DFT results

Q: What does B2GP-PLYP-D3(BJ)//ωB97X-D3(BJ) give for the gas-phase dissociation Te(NMe2)2 → Te(NMe2) + NMe2 (remark: not checked against measurements)?
A: The ΔE_diss(0 K) is 1.74 eV.

Q: What does CCSD(T)//ωB97X-D3(BJ) give for the gas-phase dissociation GeBr3 → GeBr2 + Br (remark: not checked against measurements)?
A: The ΔE_diss(0 K) is 1.42 eV.

Q: What does PBE0-D3(BJ)//ωB97X-D3(BJ) give for the gas-phase dissociation Ta(NtBu)(NEt2)2 → Ta(NtBu)(NEt2) + NEt2 (remark: not checked against measurements)?
A: The ΔE_diss(0 K) is 3.93 eV.

Task: estimate the r2SCAN-D4//ωB97X-D3(BJ) result for the gas-phase bond fission of SiFClBrI yielding SiFBrI + Cl (remark: not checked against measurements).
Answer: ΔE_diss(0 K) 4.48 eV

Q: What does ωB97M-V//ωB97X-D3(BJ) give for the gas-phase bond fission of SeO2(OH)2 yielding SeO(OH)2 + O (remark: not checked against measurements)?
A: The ΔE_diss(0 K) is 2.39 eV.

Task: estimate the B2GP-PLYP-D3(BJ)//ωB97X-D3(BJ) result for the gas-phase dissociation B(OMe)3 → B(OMe)2 + OCH3 (remark: not checked against measurements).
Answer: ΔE_diss(0 K) 5.72 eV

Q: What does ωB97M-V//ωB97X-D3(BJ) give for the gas-phase dissociation SiBr(NMe2)3 → Si(NMe2)3 + Br (remark: not checked against measurements)?
A: The ΔE_diss(0 K) is 4.41 eV.

Q: What does PBE0-D3(BJ)//ωB97X-D3(BJ) give for the gas-phase bond fission of SiCl2(NH3) yielding SiCl(NH3) + Cl (remark: not checked against measurements)?
A: The ΔE_diss(0 K) is 4.38 eV.

Task: estimate the PBE0-D3(BJ)//ωB97X-D3(BJ) result for the gas-phase dissociation IrMe(CO)4 → IrMe(CO)3 + CO (remark: not checked against measurements).
Answer: ΔE_diss(0 K) 1.05 eV

Task: estimate the B2GP-PLYP-D3(BJ)//ωB97X-D3(BJ) result for the gas-phase dissociation SnH3F → SnH2F + H (remark: not checked against measurements).
Answer: ΔE_diss(0 K) 3.11 eV

Q: What does ωB97M-V//ωB97X-D3(BJ) give for the gas-phase dissociation Se(SiMe3)2 → Se(SiMe3) + SiMe3 (remark: not checked against measurements)?
A: The ΔE_diss(0 K) is 3.59 eV.

Task: estimate the B2GP-PLYP-D3(BJ)//ωB97X-D3(BJ) result for the gas-phase bond fission of ZrI2 yielding ZrI + I (remark: not checked against measurements; a ground state's spin is unsure).
Answer: ΔE_diss(0 K) 4.05 eV

Q: What does PBE0-D3(BJ)//ωB97X-D3(BJ) give for gas-phase PO(OH) fragmentation yielding PO and OH (remark: not checked against measurements)?
A: The ΔE_diss(0 K) is 4.65 eV.

Task: estimate the B2GP-PLYP-D3(BJ)//ωB97X-D3(BJ) result for gas-phase MnH(CO)5 fragmentation yielding MnH(CO)4 and CO (remark: not checked against measurements).
Answer: ΔE_diss(0 K) 2.29 eV

Task: estimate the CCSD(T)//ωB97X-D3(BJ) result for the gas-phase dissociation SiF2(NCO) → SiF(NCO) + F (remark: not checked against measurements).
Answer: ΔE_diss(0 K) 4.65 eV

Q: What does ωB97M-V//ωB97X-D3(BJ) give for the gas-phase dissociation TaCl2(NMe2) → TaCl2 + NMe2 (remark: not checked against measurements; a ground state's spin is unsure; spin-contaminated)?
A: The ΔE_diss(0 K) is 4.10 eV.

Q: What does r2SCAN-D4//ωB97X-D3(BJ) give for the gas-phase dissociation Pd(PMe3) → Pd + PMe3 (remark: not checked against measurements)?
A: The ΔE_diss(0 K) is 2.48 eV.

Task: estimate the B2GP-PLYP-D3(BJ)//ωB97X-D3(BJ) result for the gas-phase dissociation Zn(allyl)Cl → ZnCl + allyl (remark: not checked against measurements).
Answer: ΔE_diss(0 K) 2.48 eV

Task: estimate the ωB97M-V//ωB97X-D3(BJ) result for the gas-phase dissociation Si(nBu)Cl2 → Si(nBu)Cl + Cl (remark: not checked against measurements).
Answer: ΔE_diss(0 K) 3.26 eV

Q: What does r2SCAN-D4//ωB97X-D3(BJ) give for the gas-phase dissociation BrCN → CBr + N (parent molecule: cyanogen bromide) (remark: not checked against measurements)?
A: The ΔE_diss(0 K) is 7.82 eV.

Task: estimate the CCSD(T)//ωB97X-D3(BJ) result for the gas-phase dissociation ZnEt(SH) → Zn(SH) + C2H5 (remark: not checked against measurements).
Answer: ΔE_diss(0 K) 3.01 eV

Q: What does ωB97M-V//ωB97X-D3(BJ) give for the reaction HfS(g) → Hf(g) + S(g) (remark: not checked against measurements; includes a large, rough spin-orbit shift; an atom's spin-orbit lowering may be too small)?
A: The ΔE_diss(0 K) is 5.87 eV.

Task: estimate the CCSD(T)//ωB97X-D3(BJ) result for the gas-phase bond fission of YCl3(C2H4) yielding YCl2(C2H4) + Cl (remark: not checked against measurements).
Answer: ΔE_diss(0 K) 4.91 eV

Q: What does CCSD(T)//ωB97X-D3(BJ) give for the gas-phase dissociation IMe → C5H7N2 (SMILES [CH2]n1[c-][n+](C)cc1) + H (parent molecule: 1,3-dimethylimidazol-2-ylidene) (remark: not checked against measurements)?
A: The ΔE_diss(0 K) is 4.06 eV.

Q: What does PBE0-D3(BJ)//ωB97X-D3(BJ) give for the gas-phase bond fission of WSCl2 yielding WCl2 + S (remark: not checked against measurements; a ground state's spin is unsure)?
A: The ΔE_diss(0 K) is 5.51 eV.

Task: estimate the CCSD(T)//ωB97X-D3(BJ) result for the gas-phase bond fission of RhH(CO)2 yielding Rh(CO)2 + H (remark: not checked against measurements).
Answer: ΔE_diss(0 K) 2.99 eV

Task: estimate the ωB97M-V//ωB97X-D3(BJ) result for gas-phase Si(OH)3 fragmentation yielding Si(OH)2 and OH (remark: not checked against measurements).
Answer: ΔE_diss(0 K) 3.22 eV

Task: estimate the r2SCAN-D4//ωB97X-D3(BJ) result for the gas-phase dissociation GeCpCl3 → GeCpCl2 + Cl (remark: not checked against measurements).
Answer: ΔE_diss(0 K) 3.82 eV

Q: What does PBE0-D3(BJ)//ωB97X-D3(BJ) give for the gas-phase dissociation SeCl(OMe) → SeCl + OCH3 (remark: not checked against measurements)?
A: The ΔE_diss(0 K) is 2.19 eV.

Task: estimate the B2GP-PLYP-D3(BJ)//ωB97X-D3(BJ) result for the gas-phase dissociation SiF2(NEt2) → SiF2 + NEt2 (remark: not checked against measurements).
Answer: ΔE_diss(0 K) 2.08 eV

Q: What does ωB97M-V//ωB97X-D3(BJ) give for the gas-phase dissociation Co(NH2)(chd) → Co(chd) + NH2 (chd: 1,3-cyclohexadiene) (remark: not checked against measurements; a ground state's spin is unsure)?
A: The ΔE_diss(0 K) is 3.61 eV.

Q: What does CCSD(T)//ωB97X-D3(BJ) give for the gas-phase bond fission of BI2 yielding BI + I (remark: not checked against measurements)?
A: The ΔE_diss(0 K) is 1.98 eV.